| Compound | Symmetry | System | Functional | Remark | Surface energy [J/m2] |
|---|---|---|---|---|---|
| GaAl₂SbAs₂ (100) | I4̄m2 | 6.3 Å film | RPBE | doubtful: it includes the strain energy of another functional's geometry | 0.55 |
| niobium monoxide (110) | Pm3̄m | 16.8 Å film | DFT (r2SCAN) | - | 2.38 |
| TiNbC₂ (101̄0) | R3̄m | 5.4 Å film | DFT (LDA) | doubtful: it includes the strain energy of another functional's geometry | 4.25 |
| PbSnS₂ (101̄0) | R3̄m | 7.1 Å film | DFT (LDA) | doubtful: it includes the strain energy of another functional's geometry | 0.46 |
| cuprite cuprous oxide (111) | - | 5.0 Å film | DFT (PBEsol) | doubtful: it includes the strain energy of another functional's geometry | 0.95 |
| TiVGe2Si2 | C2 | (100) surface, 4.2 Å film | DFT (LDA) | doubtful: it includes the strain energy of another functional's geometry | 1.68 |
| PdAuSn₈ (010) | C222 | 5.8 Å film | vdW-DF-cx | doubtful: it includes the strain energy of another functional's geometry | 0.58 |
| tetragonal YOF | P4/nmm | (100) surface, 3.8 Å film | PET-OMat-S (machine-learned potential) | - | 0.79 |
| Ga₂AlAs₃ (112̄0) | P3m1 | 8.0 Å film | CHGNet 0.3.0 (machine-learned potential) | - | 0.31 |
| TiMoC (100) | I4̄m2 | 6.3 Å film | DFT (PBEsol) | - | 2.39 |
| MgZnO₂ (112̄0) | P3m1 | 6.6 Å film | DFT (PBE) | - | 1.10 |
| Ta₃As₂P (010) | Imm2 | 15.2 Å film | DFT (PBEsol) | - | 2.84 |
| TiGeSi (001) | C2/c | 8.6 Å film | PET-OMat-S (machine-learned potential) | - | 1.47 |
| NbMo₅ (010) | Cmmm | 6.7 Å film | DFT (PBEsol) | - | 3.09 |
| CrTaO4 | I41md | (110) surface, 7.0 Å film | r2SCAN+rVV10 | doubtful: it includes the strain energy of another functional's geometry | 1.71 |
| beta-SbO2 | C2/c | (001) surface, 14.3 Å film | rev-vdW-DF2 | doubtful: it includes the strain energy of another functional's geometry | 1.69 |